K$_2$SrC$_2$O$_6$ (space group R$\bar{3}$m) / DFT-PBEsol / shear modulus (Hill average): 20.05 GPa / Young's modulus (Hill average): 52.60 GPa / elastic constant C11: 98.37 GPa / elastic constant C12: 36.32 GPa / elastic constant C13: 29.17 GPa
Cs$_2$YAsSe (space group P$\bar{6}$m2), uniaxially strained by +0.8% along [11$\bar{2}$0] / DFT-PBEsol / energy relative to the unstrained cell: 0.026 meV/atom / uniaxial stress, positive in tension: 0.035 GPa
Ga$_4$Cl$_7$ (space group R$\bar{3}$m), external pressure of 2 GPa / DFT-PBEsol / mean electron mass: 0.54 electron masses
Ag2Cu3AuSn2 (space group Pm), on the lattice of Ag2Cu3NiSn2 / DFT-PBEsol / density of states within about 0.2 eV of the Fermi level: 0.243 states/eV per atom